{"compound": "NaK2SbCl6", "space_group": "R3, no. 146", "system": "Ra atom occupying a K lattice site (Ra_K) (site 2 of 2), 1 out of 8", "method": "r2SCAN", "M_tot per cell [μ_B]": 1, "largest atomic spin magnetic moment [μ_B]": 0.135}
{"compound": "RbGeO6I", "space_group": "P312, no. 149", "system": "neutral O-site vacancy (V_O), 27 atoms per supercell, pure elements as reference", "method": "MACE-MPA-0 (machine-learned potential)", "formation energy E_f [eV]": 1.37}
{"compound": "RhCrHf2", "space_group": "P4/mmm, no. 123", "method": "MACE-MPA-0 (machine-learned potential)", "remark": "without LO-TO splitting", "highest-frequency Γ mode without LO–TO splitting [cm⁻¹]": 220}
{"compound": "ZnSr2PAs", "space_group": "Cmc2_1, no. 36", "system": "(1 1 0) surface, 4.1 Å slab", "method": "PBEsol", "theoretical direct band gap [eV]": 1.165}
{"compound": "Fe2Ga8AlIn", "space_group": "I4/m", "method": "r2SCAN", "magnetic moment per atom [Bohr magnetons per atom]": 0.30}
{"compound": "Au5In", "space_group": "P4/mmm", "system": "Pb substituting for In, 1 in 4", "method": "PBEsol+D3(BJ)", "density of electronic states g(E) within roughly 0.4 eV on either side of the Fermi level [states/eV per atom]": 0.329}
{"compound": "Pb7SnSe8", "space_group": "P-1", "system": "neutral Pb vacancy (site 2 of 4), 32-atom cell, from the pure elements", "method": "rev-vdW-DF2", "formation energy E_f [eV]": 2.10}
{"compound": "InAlS2", "space_group": "C2/m", "method": "WC", "remark": "doubtful: it includes the strain energy of another functional's geometry", "heat of formation [eV atom⁻¹]": -0.80}